C₂₀H₂₀N₂NiO₁₀ (P1̄) / r2SCAN+rVV10 / hole mass (at 14° from [10−1]): 10 m_e / hole mass (at 24° from [111]): 20 m_e / hole mass (at 14° from b): 46 m_e
C14H19CrNO2S2 (P-1) / r2SCAN+rVV10 / hole mass (at 14° from [1−10]): 25 m_e
LiCO₂Br (Pmmn) / r2SCAN+rVV10 / hole mass (along b): 2.1 m_e / hole mass (along a): 4.0 m_e
NaNiIO₆ (P312) / r2SCAN meta-GGA / hole mass (in the ab plane): 6.0 m_e / hole mass (along c): 6.8 m_e
CaLaGaO₄ (Pnma) / r2SCAN meta-GGA / hole mass (along b): 2.0 m_e / hole mass (along c): 7.6 m_e / hole mass (along a): 11 m_e
RbCaCuCl₄ (P2₁/m) / r2SCAN+rVV10 / hole mass (along b): 1.6 m_e / hole mass (at 3° from a): 18 m_e
Sr₃BiP (P2₁/c) / r2SCAN+rVV10 / hole mass (along b): 0.77 m_e / hole mass (at 5° from c): 2.4 m_e / hole mass (at 5° from the normal to the bc plane): 6.9 m_e
Eu2ScNbO7 (Imma) / r2SCAN meta-GGA / hole mass (along b): 1.4 m_e / hole mass (along a): 2.8 m_e / hole mass (along c): 2.8 m_e
K₄CdAs₂ (R3̄m) / r2SCAN+rVV10 / hole mass (in the ab plane): 2.5 m_e / hole mass (along c): 8.6 m_e
KCo₂ScF₈ (C2/m) / r2SCAN+U / hole mass (along b): 14 m_e
C₁₁H₁₂N₂OS (P1̄) / r2SCAN+rVV10 / hole mass (at 7° from a): 4.6 m_e / hole mass (at 7° from the normal to the ac plane): 16 m_e
Rb₃BiV₂O₈ (P3̄m1) / r2SCAN meta-GGA / hole mass (in the ab plane): 8.0 m_e
Pu₃NH₅ (C2/c) / r2SCAN meta-GGA / hole mass (along c): 5.2 m_e / hole mass (along b): 16 m_e
iron(III) borate (P2₁/c) / r2SCAN+U / hole mass (at 25° from [101]): 3.0 m_e / hole mass (along b): 3.6 m_e / hole mass (at 18° from [10−1]): 20 m_e
Rb₂NbBr₂Cl₄ (I4/mmm) / r2SCAN+rVV10 / hole mass (in the ab plane): 2.2 m_e / hole mass (along c): 1.4 m_e
C9H12ClN (P-1) / r2SCAN+rVV10 / hole mass (at 9° from c): 5.1 m_e / hole mass (at 6° from the normal to the bc plane): 10 m_e / hole mass (at 10° from b): 20 m_e